Computed values

4H-silicon carbide, magnesium substituting for silicon, 4H polytype, charge -1, spin 1/2, on the quasi-cubic site of Si, about Cs symmetry, nucleus: Si with 4 C at 1.86 to 1.89 Å, 1.86 Å from the atom with the most spin by DD-PBE0 on HSE06 geometries => Voronoi spin population of the atom 0.005 electrons
α-cristobalite SiO<sub>2</sub>(101) surface with 4.9 single silanol groups per nm², band of the O-H stretch of OH bonded to Si (the higher in wavenumber of 2 such; one mode per cell) at the reacting site before the step O-SiH2I* + H2O → O-SiH2(OH)* + HI (earlier: SiH2I2 binds at O-H and loses I as HI), slab model with a cell area of 1.6 nm² by DFT-PBEsol => average interatomic distance in the bonds that stretch 0.970 angstrom
gaseous SbH2, name: antimony dihydride by ωB97M-V//ωB97X-D3(BJ) (remark: not checked against measurements) => ionization energy without geometry relaxation 8.63 eV, adiabatic ionisation potential (AIP) 8.63 eV, EA_v 1.29 eV, EA_ad 1.32 eV, vertical detachment energy of the anion 1.30 eV
(320) nickel monoaluminide surface in Pm-3m, unreconstructed stepped surface with (110) terraces, edge termination ranked second in stability by PBEsol at midpoint chemical potentials, minimum coordination number 8 (on Ni), Al-deficient by 0.5 atoms per period vs. bulk and terraces by LDA on rescaled PBEsol geometries (remark: not checked against measurements) => E<sub>surf</sub> (chemical potentials midway between the pure elements' limits) 2.40 J/m^2